DFT results

DFT (r2SCAN) predicts that RuCo4NiGa2 (R-3m) has a net spin moment of 1.0 μB/atom. r2SCAN+D3(BJ) predicts that C6H8N2 (P21/c) has a calculated minimum direct band gap of 3.027 eV. r2SCAN+rVV10 gives C6H3Cl3 (C2/c) (at 2 GPa) an electron effective mass m* of 2.48 mₑ. LAK predicts that AgSn2InTe4 (P2/m) has a D(E) averaged from about 0.2 eV below to about 0.2 eV above EF of 0.386 states/eV per atom. SG4 predicts that Li5HF4 (R-3m) has an electron effective mass m* of 0.73 mₑ. PET-OMat-S (machine-learned potential) predicts that Ni2CuGa (P4/mmm) has a volume per atom of 12 A^3/atom. hybrid DFT (HSE06) gives Al3PO7 (R3m) a ΔHf of -3.0 eV atom⁻¹. LAK gives PbCoF4 (C2/m) (remark: doubtful: it includes the strain energy of another functional's geometry) a ΔHf of -2.6 eV atom⁻¹.